DFT results

NiSr₂O₃ in Immm, #71 was studied in DFT (LDA), where its net magnetization equals 0.03 μ_B/atom.